Simulation summary

Compound & Space group & Case & Theory & Remark & Result \\
\hline
PtPd2 & P-3m1 & - & DFT (PBEsol) & - & average DOS within approximately ±0.2 eV of the Fermi level 1.944 states/eV per atom; Fermi velocity averaged over the Fermi surface 3.065 10⁵ m/s \\
Zr6PtSi2 & P-62m & - & DFT (PBEsol) & - & formation energy from the elements -0.75 eV atom⁻¹ \\
Zn2AlGa3O8 & R-3m & - & r2SCAN+D4 & doubtful & directionally averaged hole effective mass (harmonic mean) 1.810 m₀ \\
MgRuGe2O6 & C2/m & lattice parameters set to MgRuPb2O6 values & MACE-MPA-0 (machine-learned potential) & - & frequency of the lowest Γ-point optical mode (negative values denote imaginary frequencies) -108.4 cm-1 \\
SrMgZnAl & F-43m & at 1.5 gigapascals & DFT (PBEsol) & - & volume per atom 22.0 Å³ per atom \\
HfZr3Ge2N2 & P3m1 & - & r2SCAN meta-GGA & - & formation energy from the elements -1.26 eV atom⁻¹ \\
RuCu3Ni2 & P3m1 & - & optB88-vdW & doubtful: it includes the strain energy of another functional's geometry & formation energy from the elements 0.15 eV atom⁻¹ \\
TiTeSe2S2 & P-1 & +3.6% biaxial strain in the (100) plane & HSE03 & - & theoretical energy gap 0.62 eV \\
Sr2P2O7 & C2/m & - & MACE-MPA-0 (machine-learned potential) & - & K_0 79 GPa \\
V5Pd & Cmmm & - & r2SCAN meta-GGA & - & cell parameter a 4.376 angstrom; cell length b 12.28 angstrom; c-axis lattice parameter 3.000 angstrom; calculated density 7.442 g/cm3; average distance from each atom to its closest neighbor 2.498 angstrom; shortest bond length from V to its first coordination sphere 2.459 angstrom \\
Ga3NPSb & P3m1 & +2.25% shear deformation between [0001] and [11-20] & r2SCAN meta-GGA & - & average distance from each atom to its closest neighbor 2.210 angstrom; shortest bond length from Sb to its first coordination sphere 2.526 angstrom; d_max from Sb to its first coordination shell 2.698 angstrom \\
ordered Sn0.125Si0.875 & P-4m2 & +1.2% (001) biaxial strain & DFT (PBEsol) & without LO-TO splitting & maximum zone-center phonon frequency (no LO-TO splitting) 474 cm-1 \\
AgTaW2Mo4 & P4/mmm & - & DFT (PBEsol) & - & average DOS within approximately ±0.2 eV of the Fermi level 0.697 states/eV per atom; G_VRH 94.92 GPa; polycrystalline Young's modulus (Hill) 253.7 GPa; C11 406.0 GPa; C12 171.0 GPa; C13 205.1 GPa \\
ZrHfNiSi3 & Amm2 & - & DFT (PBEsol) & - & formation energy from the elements -0.58 eV atom⁻¹ \\
RbNa2CuO2 & I4/mmm & - & DSH & - & theoretical minimum direct energy gap 5.797 eV \\
TiNbSb & I4/mmm & - & HSE06 hybrid DFT & - & K_0 137 GPa \\